Formula & Symmetry & System & Theory & Remark & Surface energy [J/m²] \\
\hline
CdSe & Pmmn & (100) surface, 10.8 Å film & r2SCAN+SOC & doubtful: it includes the strain energy of another functional's geometry & 0.33 \\
ZrTi3Ge2 & I4mm & (100) surface, 3.7 Å film & r2SCAN+SOC & doubtful: it includes the strain energy of another functional's geometry & 2.06 \\
tetragonal WSi(110) slab & P4/nmm & thickness t = 11.2 Å & HISS & doubtful: it includes the strain energy of another functional's geometry & 2.75 \\
tetragonal MoTiC(110) slab & I4_1md & thickness t = 4.5 Å & r2SCAN+SOC & - & 2.82 \\
monoclinic Sn2Au9Ca3(001) slab & C2/m & thickness t = 13.4 Å & DFT (PBEsol) & - & 0.93 \\
TaPdZn2 & P4/mmm & (110) surface, 8.1 Å film & DFT (PBEsol) & - & 1.92 \\
trigonal Ag2KRbTe2(11-20) slab & P-3m1 & thickness t = 11.8 Å & MACE-MPA-0 (machine-learned potential) & - & 0.29 \\
CuIn2Sb2 & P21/c & (001) surface, 5.6 Å film & rev-vdW-DF2 & doubtful: it includes the strain energy of another functional's geometry & 0.46 \\
tetragonal ordered Mg0.2Zn0.8Se(100) slab & I-4 & thickness t = 9.0 Å & r2SCAN meta-GGA & - & 0.80 \\
tetragonal HfBa2S2Se2(100) slab & I4/mmm & thickness t = 12.3 Å & HSE06 hybrid DFT & - & 0.52 \\
Ir2Rh & I4/mmm & (110) surface, 9.5 Å film & r2SCAN meta-GGA & - & 2.99 \\
orthorhombic Mo2Si3C5(010) slab & Imm2 & thickness t = 15.3 Å & r2SCAN+SOC & doubtful: it includes the strain energy of another functional's geometry & 1.58 \\
pyrite-type palladium dinitride(001) slab & - & thickness t = 7.3 Å & vdW-DF-C09 & doubtful: it includes the strain energy of another functional's geometry & 0.17 \\
Mg2PdBi & P4/mmm & (110) surface, 9.3 Å film & r2SCAN+SOC & - & 0.63 \\
tetragonal Co4Fe(110) slab & I4/m & thickness t = 4.4 Å & PET-OMat-S (machine-learned potential) & - & 2.53 \\
orthorhombic Rh3TiZr2(001) slab & Immm & thickness t = 14.6 Å & HSE06 hybrid DFT & doubtful: it includes the strain energy of another functional's geometry & 1.63 \\
orthorhombic SnPb2SSe2(100) slab & Imm2 & thickness t = 4.2 Å & r2SCAN meta-GGA & - & 0.18 \\
monoclinic strontium selenite(100) slab & P2_1/m & thickness t = 16.9 Å & HSE06 hybrid DFT & doubtful: it includes the strain energy of another functional's geometry & 0.58 \\
Ti4Ru5Al & P4/mmm & (101) surface, 8.9 Å film & DFT (PBEsol) & - & 3.20 \\
orthorhombic NiVSi(010) slab & Pnma & thickness t = 7.0 Å & BEEF-vdW & doubtful: it includes the strain energy of another functional's geometry & 2.65 \\
trigonal BiLa3S2(11-20) slab & P-3m1 & thickness t = 4.3 Å & DFT (PBEsol) & - & 0.93 \\
Ta3W3Mo2 & Immm & (100) surface, 8.0 Å film & PET-OMat-S (machine-learned potential) & - & 3.47 \\
hexagonal dizirconium silicide(10-10) slab & P-62m & thickness t = 6.3 Å & HSE06 hybrid DFT & doubtful: it includes the strain energy of another functional's geometry & 2.23 \\
monoclinic In3Mg8(100) slab & C2/m & thickness t = 4.8 Å & PET-OMat-S (machine-learned potential) & - & 0.65 \\